Calculated properties

[DFT-r2SCAN] Ti2AlC (space group No. 194), MAX phase, tensile loading along [10-10] under uniaxial-stress conditions (remark: not checked against measurements; approximate; only a few wavevectors were tested): true stress at the onset of the first instability (soft phonon mode) = 27.9 GPa, engineering strain at which the crystal first becomes unstable in tension = 14.2 %